compound & space group & method & remark & magnetic moment per atom [μB per atom] \\
\hline
Fe$_{4}$GaS$_{8}$ & F-43m, cubic & PBEsol & - & 0.00 \\
K4BN2Cl & Pm & r2SCAN & - & 0.00 \\
ZrRuF8 & P2/m & r2SCAN+rVV10 & - & 0.00 \\
Ba$_{3}$PbSe$_{4}$ & Pm-3m, cubic & r2SCAN+rVV10 & - & 0.00 \\
GeIrO$_{3}$ & P-1, triclinic & r2SCAN & the magnetic order is undecided & 0.00 \\
Ti4CN3 & Pm-3m & r2SCAN & - & 0.00 \\
Au$_{4}$PCl & I4$_{1}$/amd, tetragonal & r2SCAN+rVV10 & - & 0.00 \\
CrGe$_{3}$ & P4$_{2}$/mnm, tetragonal & r2SCAN & - & 0.00 \\
YNbPd2Se5 & Pmm2 & r2SCAN+rVV10 & the magnetic order is undecided & 0.00 \\
CeScCdH$_{7}$ & Cm, monoclinic & r2SCAN+rVV10 & the magnetic order is undecided & 0.00 \\
TiCo$_{3}$B$_{2}$ & R-3m, rhombohedral & r2SCAN & - & 0.00 \\
Mn5AgAs2 & P2/c & r2SCAN+rVV10 & - & 0.00 \\